According to HSE06, on the structure from r2SCAN, CaMgMn2O4 (R-3m) has a high-frequency dielectric constant ε∞ of 3.82.
According to r2SCAN+rVV10, Ge₃Te₂ (P3̄m1, No. 164) has a bulk modulus of 49 GPa.
According to r2SCAN, Li₂NbMoO₆ (R3, No. 146) (remark: the magnetic order is undecided) has a magnetic moment of 0.10 Bohr magnetons per atom.
According to phonons alone in r2SCAN, at 300 K, TiBeSi (Pnma, No. 62) (spin-orbit: if heavy) has a resistivity due to electron-phonon scattering at 300 K of 22.39 μΩ cm and an electron MFP at 300 K (r²SCAN, incl. SOC correction if any) of 11.5 nm.
At the linear response in PBEsol level, Sc₂Mg₂O (Fd3̄m, No. 227) shows a total EPC strength of 0.17.
According to r2SCAN, CaNd₃Sc₄Te₈ (P3̄m1, No. 164) has a bulk modulus of 60 GPa.
According to r2SCAN, the (101) LiScO₂ surface (I4₁/amd, No. 141) has a surface energy per unit area of 1.05 J/m^2.
At the r2SCAN level, the (100) ScTa₃C₄ surface (Pm3̄m, No. 221) shows a surface energy per unit area of 1.66 J/m^2.
According to r2SCAN, Mg₂B (P3̄m1, No. 164) has an atomic volume of 15.8 Å³ per atom.
At the Boltzmann equation in r2SCAN+U level, HfV₃O₈ (Pc, No. 7) (temperature: 300) shows a mean relative phonon linewidth at 300 K (r2SCAN+U) of 2.0 % and a wave-like tunneling fraction of the lattice thermal conductivity at 300 K from the Boltzmann transport equation with r2SCAN+U of 17.00 %.
At the PBEsol level, the (010) Ta₃Ge surface (Cmcm, No. 63) shows a work function φ of 4.02 eV.
At the r2SCAN+rVV10 level, KNaCuAsO₄ (I4̄, No. 82) shows an atomic volume of 13.6 Å³ per atom.